[r2SCAN+rVV10] tetragonal BiSc3Ba (I4/mmm): volume = 30.8 A^3/atom
[DFT (r2SCAN)] tetragonal Al3La2SrO9 (P4/mmm), (110)-oriented surface: surface energy per unit area = 1.44 J/m²